Calculated properties

## A-lanthanum sesquioxide, vacancy-silicon pair (V_O–Si_La), charge +2, spin 1/2, on the O site with 6 La at a mean 2.73 Å, about Cs symmetry, nucleus: La with 7 O at 2.35 to 2.85 Å, 3.81 Å from the atom with the most spin, mean of 2 alike
DD-PBE0 on HSE06 geometries results
remark: the isotropic part lacks core polarization
isotropic ¹³⁹La hyperfine coupling a: 15.0 MHz
axial ¹³⁹La hyperfine coupling b (A∥ = a + 2b): 0.22 MHz